non-SCC DFTB (tight binding) gives 3C-SiC [F-43m] an E − E(Cm) of -515.4 meV atom⁻¹.
PET-MAD-S 1.6 (machine-learned potential) predicts that SiGe [P6₃/mmc] has an E − E(Cm) of 491.8 meV atom⁻¹.
DFT (PBE) gives zinc-blende SiSn an E − E(Cm) of 23.52 meV atom⁻¹.
DFT (PBEsol) gives MgZnO₂ [P3m1] (remark: doubtful: it includes the strain energy of another functional's geometry) an E − E(Cm) of -0.28 meV atom⁻¹.